{"compound": "InV4Te8", "space_group": "C2/m", "method": "r²SCAN+rVV10", "remark": "the magnetic order is undecided", "max. atomic moment [μ_B]": 1.95, "saturation magnetisation μ_0M_s [T]": 0.24, "unsigned degree of spin polarisation at E_F [%]": 64, "FM stabilisation energy against the most favourable competing order [meV per magnetic atom]": 2}
{"compound": "Cu3ZnV4O14", "space_group": "P1", "method": "r²SCAN+U", "remark": "the magnetic order is undecided", "max. atomic moment [μ_B]": 0.72, "saturation magnetisation μ_0M_s [T]": 0.04, "FM stabilisation energy against the most favourable competing order [meV per magnetic atom]": -5}
{"compound": "FeGaAl", "space_group": "I4mm", "method": "r²SCAN", "max. atomic moment [μ_B]": 1.36, "saturation magnetisation μ_0M_s [T]": 0.00, "unsigned degree of spin polarisation at E_F [%]": 0.00, "FM stabilisation energy against the most favourable competing order [meV per magnetic atom]": -140}
{"compound": "Zn2VO4", "space_group": "P4122", "method": "r²SCAN", "remark": "the magnetic order is undecided", "max. atomic moment [μ_B]": 0.80, "saturation magnetisation μ_0M_s [T]": 0.16, "FM stabilisation energy against the most favourable competing order [meV per magnetic atom]": 1}
{"compound": "Ti3Co5", "space_group": "Im-3m", "method": "r²SCAN", "max. atomic moment [μ_B]": 1.90, "saturation magnetisation μ_0M_s [T]": 0.57, "unsigned degree of spin polarisation at E_F [%]": 63, "FM stabilisation energy against the most favourable competing order [meV per magnetic atom]": 27}
{"compound": "NbV2O6", "space_group": "P4_2/mnm", "method": "r²SCAN", "remark": "the magnetic order is undecided", "max. atomic moment [μ_B]": 1.17, "saturation magnetisation μ_0M_s [T]": 0.37, "FM stabilisation energy against the most favourable competing order [meV per magnetic atom]": 0.0}
{"compound": "MgCdFe4O8", "space_group": "F-43m", "method": "r²SCAN+U", "max. atomic moment [μ_B]": 4.01, "saturation magnetisation μ_0M_s [T]": 0.00, "FM stabilisation energy against the most favourable competing order [meV per magnetic atom]": -19}
{"compound": "CoAuSe4", "space_group": "P2/m", "method": "r²SCAN", "max. atomic moment [μ_B]": 1.48, "saturation magnetisation μ_0M_s [T]": 0.00, "unsigned degree of spin polarisation at E_F [%]": 0.00}
{"compound": "CoMnV4O12", "space_group": "C2/m", "method": "r²SCAN+U", "remark": "the magnetic order is undecided", "max. atomic moment [μ_B]": 4.10, "saturation magnetisation μ_0M_s [T]": 0.12, "FM stabilisation energy against the most favourable competing order [meV per magnetic atom]": -1}
{"compound": "Ti2In", "space_group": "P-3m1", "method": "r²SCAN", "max. atomic moment [μ_B]": 1.36, "saturation magnetisation μ_0M_s [T]": 0.17, "unsigned degree of spin polarisation at E_F [%]": 12, "FM stabilisation energy against the most favourable competing order [meV per magnetic atom]": -185}
{"compound": "Mn5Al2B2", "space_group": "Cmce", "method": "r²SCAN", "max. atomic moment [μ_B]": 2.66, "saturation magnetisation μ_0M_s [T]": 0.00, "unsigned degree of spin polarisation at E_F [%]": 0.00, "FM stabilisation energy against the most favourable competing order [meV per magnetic atom]": -55}